Computed values

zinc-blende AlP (F-43m), Mo on Al's site, charge +1, 2 unpaired electrons by r2SCAN => interatomic separation r(Mo-P) for the 4 P atoms closest to Mo 2.38 Å, stretching force constant between molybdenum and each of its 4 nearest phosphorus atoms 9.2 eV/Å²
zinc-blende GaP (F-43m), Mo on Ga's site, charge +1, 2 unpaired electrons by HSE06 (remark: from a small supercell, whose images affect the defect strongly) => interatomic separation r(Mo-P) for the 4 P atoms closest to Mo 2.37 Å, stretching force constant between molybdenum and each of its 4 nearest phosphorus atoms 9.5 eV/Å²
zinc-blende BP (F-43m), point defect Mo_B, charge +1, 2 unpaired electrons by r2SCAN => interatomic separation r(Mo-P) for the 4 P atoms closest to Mo 2.26 Å, stretching force constant between molybdenum and each of its 4 nearest phosphorus atoms 16.8 eV/Å²
zinc-blende InP (F-43m), Mo on In's site, charge +1, 2 unpaired electrons by PBEsol => interatomic separation r(Mo-P) for the 4 P atoms closest to Mo 2.36 Å, stretching force constant between molybdenum and each of its 4 nearest phosphorus atoms 8.6 eV/Å²